Calculated properties

With G0W0 from r2SCAN, we obtain for B2CN (Amm2) a G₀W₀ IMFP for 5 eV electrons of 1.3 nm, a G0W0 hole lifetime at 2 eV of 1.8 fs and an inelastic scattering length of holes at 2 eV in the G0W0 approximation of 1.1 nm.